Simulation summary

La₂SnSe₅ [Pbam], (100)-oriented surface, 8.1 Å thin film by hybrid DFT (HSE06) → computed min. direct gap 1.087 eV
TaTi₅C₄Si₂ [P3̄m1] by DFT (PBEsol) → N(E) within ~0.4 eV of EF 0.312 states/eV per atom
stishovite (silica), cadmium dopant on a silicon site, 1 out of 16 by optB86b-vdW (remark: doubtful: it includes the strain energy of another functional's geometry) → substitution energy 10.5 eV
As₂SSe₂ [C2/m], chlorine dopant on a selenium site (3-fold site), 1 out of 12 by DFT (LDA) (remark: doubtful: it includes the strain energy of another functional's geometry) → substitution energy -0.3 eV
CaMnRuSi2 [I-4m2], (100) surface, 6.0 Å film by hybrid DFT (HSE06) → workfunction 4.0 eV
Nb₃GeC [Cmcm] by DFT (PBEsol) → N(E) within ~0.4 eV of EF 0.436 states/eV per atom
ZrTiSi [P4/nmm], neutral N interstitial, 24-atom cell by DFT (r2SCAN) → largest atomic shift in the host crystal 0.052 Å
CoPd₅ [Cmmm] by HSE03 → net spin moment 0.7 μB per atom
Sr₂Ti₂Bi₂OF₂ [I4/mmm], (100)-oriented surface, 6.1 Å thin film by r2SCAN+SOC (remark: doubtful) → N(E) within ~0.2 eV of EF 0.453 states/eV per atom
Al3B3P4As2 [Cm] by DFT (r2SCAN) → a-axis length 18.97 Å, lattice constant b 3.580 Å, lattice constant c 6.241 Å
SrMn₂Si₂ [Fmmm] by hybrid DFT (HSE06) → computed bandgap 0.0 eV
ScInN₂ [Pmmm], neutral nitrogen vacancy (next to 6 In), 24-site supercell, all Δμ = 0 relative to the elemental phases by DFT (PBEsol) → E_form 1.7 eV